DFT results

MACE-MPA-0 (machine-learned potential) gives Zr3Ti2Ag (P4/mmm) a shear modulus (Hill average) of 31.13 GPa, a Young's modulus (Hill average) of 84.66 GPa, an elastic constant C11 of 151.0 GPa, an elastic constant C12 of 57.98 GPa, an elastic constant C13 of 93.54 GPa and an elastic constant C33 of 114.4 GPa. r²SCAN gives tetragonal SFMO (I4/m) a density of states within about 0.2 eV of the Fermi level of 0.175 states/eV per atom, a spin polarisation near the Fermi level of -100 % and a largest spin moment on one atom of 3.855 μB. PBEsol gives O<sub>6</sub>Pb<sub>2</sub>RuTa (R-3) a density of states within about 0.2 eV of the Fermi level of 0.353 states/eV per atom, a spin polarisation near the Fermi level of -75.26 %, a shear modulus (Hill average) of 48.47 GPa, a Young's modulus (Hill average) of 134.4 GPa, an elastic constant C11 of 257.3 GPa and an elastic constant C12 of 188.0 GPa. LDA predicts that the (110) face of Au<sub>3</sub>Ga<sub>2</sub>Y (C2/m) (8.5 Å film) (remark: doubtful: it includes the strain energy of another functional's geometry) has a surface energy of 1.31 J/m². PBEsol predicts that a Fe dopant on an In site in InN (indium nitride) (1 in 18) has a calculated gap between filled and empty levels of 0.000 eV. r2SCAN+D4 predicts that C substituting for N in NaBa4B3N6 (Im-3m) (1 in 12) has a net spin moment of the cell of 1 μB and a largest spin moment on one atom of 0.261 μB. PBEsol predicts that the (101) face of La<sub>2</sub>O<sub>5</sub>Pd<sub>2</sub> (P4<sub>2</sub>/m) (8.5 Å film) has a surface energy of 1.39 J/m². PBEsol gives V (Im-3m) a density of states within about 0.4 eV of the Fermi level of 1.601 states/eV per atom. r2SCAN+D3(BJ)-ATM+SOC predicts that a neutral W vacancy in CN<sub>2</sub>Ta<sub>2</sub>W (P1) (36-atom cell, from the pure elements) (remark: doubtful: it includes the strain energy of another functional's geometry) has a defect formation energy of 3.77 eV. SOGGA predicts that a Sr dopant on a La site in Bi<sub>4</sub>CaLa<sub>3</sub> (Pm-3m) (1 in 12) has a density of states within about 0.4 eV of the Fermi level of 0.815 states/eV per atom. LDA gives O<sub>3</sub>Po<sub>2</sub>S (Pn-3m) (remark: doubtful: it includes the strain energy of another functional's geometry) an energy of formation of -0.67 eV per atom. MACE-MPA-0 (machine-learned potential) predicts that MgPb6S7 (C2/m) has a volume of 26.2 Å³ per atom. PET-OMat-S (machine-learned potential) predicts that PtRh<sub>2</sub>V (Ama2) has a shear modulus (Hill average) of 106.2 GPa, a Young's modulus (Hill average) of 277.6 GPa, a Poisson's ratio (Hill average) of 0.308, a longitudinal speed of sound in a polycrystal of 5.359 km/s, a transverse speed of sound in a polycrystal of 2.824 km/s and an elastic Debye temperature of 389.2 K. PBEsol gives Co<sub>3</sub>Ir<sub>3</sub>Mn<sub>3</sub>Pb<sub>2</sub>Si (Imm2) a bulk modulus of 195 GPa. r2SCAN-L predicts that a two-dimensional structure of CrCu<sub>2</sub>S<sub>4</sub> (I-42m) (1 layer) has an electron affinity of 5.08 eV. SOGGA predicts that the (110) face of AsNaSr (F-43m) (7.6 Å film) has an electron affinity of 2.88 eV.